Computed values

interstitial H near the interface of Al2O3 on cation-terminated In0.5Ga0.5As(001), 0.6 Å into the amorphous Al2O3 from interface 1, the upper cation-terminated (001) face of In0.5Ga0.5As against Al2O3, bonded to 1 O at charge +1, bonded to 1 O at charge -1
functional: HSE06 hybrid DFT
remark: one site in one model; one charge is only metastable; includes a wider rearrangement of the stack; the H stays a proton, with its electrons on the stack's own atoms; not converged with the cell's size; this method missed its lab check
(0/-1) charge transition level above the VBM of In$_{0.5}$Ga$_{0.5}$As: 0.69 eV
E$_C$ − E$_t$ (0/-1, In$_{0.5}$Ga$_{0.5}$As): -0.17 eV
ε(0/-1) − E$_{VBM}$, a-Al$_2$O$_3$: 3.03 eV
E$_c$ − E(0/-1), amorphous Al$_2$O$_3$: 2.41 eV